According to r2SCAN meta-GGA, Al8DyFe4 in I4/mmm, tetragonal has a mass per unit volume of 5.29 g/cm³, a formation energy with respect to competing phases of -28 meV per atom and an electronic density of states at the Fermi level N(E_F) of 0.47 per eV per atom.
At the r2SCAN meta-GGA level, Cu3Ru2 in P-3m1, trigonal shows a volume per atom of 12.5 Å³ per atom.
At the r2SCAN meta-GGA level, CuAlS2 in C222 shows a mass per unit volume of 3.44 g/cm³ and a cohesion energy of 4.20 eV/atom. When CuAlS2 (chalcopyrite, I-42d) is measured, the density is 3.47 g/cm³.
At the r2SCAN meta-GGA level, O6RuY2 in C2/c, monoclinic shows an energy by which FM order is favored over the best competing order of -12.2 meV per magnetic atom.
According to r2SCAN meta-GGA, a (0 0 1)-oriented surface of AgNi2Pd4 in I4/mmm, tetragonal has a surface energy of 1.31 J/m².
According to r2SCAN meta-GGA, Ga2N4W in P3m1, trigonal has a calculated band gap of 1.16 eV.
According to r2SCAN meta-GGA, Ba2MoSnAs4 in Pnnm has a mass per unit volume of 5.02 g/cm³, a formation energy with respect to competing phases of 171 meV per atom and a cohesion energy of 3.72 eV/atom.
At the r2SCAN+rVV10 level, HfO2 in Pbcn, orthorhombic shows a mass per unit volume of 9.59 g/cm³ and a cohesion energy of 7.96 eV/atom. As measured, HfO2 (monoclinic, P21/c) has a cohesive energy of 7.81 eV per atom (atomization enthalpy at 298 K, thermochemical cycle). As measured, HfO2 (phase not stated) has a density of 10.1 g/cm³.
According to r2SCAN meta-GGA, InNb2Sn in P2/m, monoclinic has a magnetization M of 0.00 μ_B/atom.
According to r2SCAN meta-GGA, C4CrTi3 in Pm-3m, cubic has a mass per unit volume of 5.15 g/cm³, a formation energy with respect to competing phases of 78 meV per atom, a cohesion energy of 6.66 eV/atom and an electronic density of states at the Fermi level N(E_F) of 0.73 per eV per atom.
According to r2SCAN+DMFT at 600 K with U = 7.5 eV and a fixed double counting, Li4NiCuN2 in P-3m1 (u: 7.5, double counting: fixed, bands: r2scan, kelvin: 600) has a share of the density of states projected onto magnetic ions at the poorer gap edge in dynamical mean-field theory (0 if there is no gap or a wide band sets it) of 0.00 %.
According to r2SCAN+rVV10, a (3 1 0)-oriented surface of CdSe2TeZn2 in Cmc21, orthorhombic has a surface energy of 0.43 J/m².
According to r2SCAN meta-GGA, CdF4Na4O in I4/mmm, tetragonal has a magnetization M of 0.00 μ_B/atom.
At the r2SCAN+DMFT at 600 K with a fixed double counting, paramagnetic level, Au4Mn in I4/m, tetragonal (double counting: fixed, bands: r2scan, kelvin: 600) shows an energy gap from paramagnetic DMFT of 0.0 eV, a largest long-lived local moment along one axis in paramagnetic DMFT of 3.90 μ_B and a largest instantaneous local magnetic moment along one axis from DMFT of 3.99 μ_B.
According to r2SCAN+U, CoNi2O4 spinel in Fd-3m, cubic has a mass per unit volume of 5.81 g/cm³, a formation energy with respect to competing phases of 22 meV per atom and an electronic density of states at the Fermi level N(E_F) of 0.31 per eV per atom.
At the r2SCAN meta-GGA level, HfMnSn2 in Pbam, orthorhombic shows a volume per atom of 20.1 Å³ per atom.
According to r2SCAN meta-GGA, a (2 0 -1)-oriented surface of MnO in C2/c, monoclinic has a surface energy of 0.61 J/m².
According to DFT (PBEsol), GaMn2 in I4/mmm, tetragonal has a volume per atom of 11.3 Å³ per atom.
At the DFT (PBEsol) level, Al4TiV in I41md, tetragonal shows a volume per atom of 14.9 Å³ per atom.
At the r2SCAN meta-GGA level, As8Ba3CsRuV7 in C2, monoclinic (remark: the magnetic order is undecided) shows a magnetization M of 0.00 μ_B/atom.
At the r2SCAN meta-GGA level, AuFeNi2 in P4/nmm, tetragonal shows a ΔH_f of 0.04 eV/atom.
According to r2SCAN+rVV10, ClFO6Te2Y6 in R3m, rhombohedral has a mass per unit volume of 5.46 g/cm³, a formation energy with respect to competing phases of 82 meV per atom and a cohesion energy of 6.59 eV/atom.
At the r2SCAN+rVV10 level, a (01-12)-oriented surface of OTl2 in P-3m1, trigonal shows a surface energy of 0.32 J/m².
According to r2SCAN meta-GGA, CoLaMnSn2 in P4/nmm, tetragonal has a mass per unit volume of 7.20 g/cm³, a formation energy with respect to competing phases of 109 meV per atom, a cohesion energy of 4.09 eV/atom and an electronic density of states at the Fermi level N(E_F) of 0.40 per eV per atom.